Co(CH₃N(CH₂)CH₂CH₂N(CH₃)CH₃)Cl₂ adsorbed on Co/Si-terminated CoSi(100) by rev-vdW-DF2 => d_min(Co–Si), adsorbate Co to surface Si 2.20 angstrom, minimum Co(ads)-Co(surf) bond distance 2.60 angstrom, d_min(C–Si), adsorbate C to surface Si 1.99 angstrom, d_min(N–Co), adsorbate N to surface Co 2.19 angstrom, d_min(Cl–Co), adsorbate Cl to surface Co 2.23 angstrom, d_C–H of the adsorbed species 1.15 angstrom
Co(CO)₂(NO) adsorbate on the silicon-terminated (111) face of CoSi₂ already covered by 16.1 additional silicon atoms per square nanometer, 1.12 nm² cell by rev-vdW-DF2 => d_min(Co–Si), adsorbate Co to surface Si 2.27 angstrom, d_min(O–Si), adsorbate O to surface Si 1.84 angstrom, longest Co-C bond length in the adsorbate 1.78 angstrom, d_C–O of the adsorbed species 1.15 angstrom, d_Co–N of the adsorbed species 1.63 angstrom, d_N–O of the adsorbed species 1.27 angstrom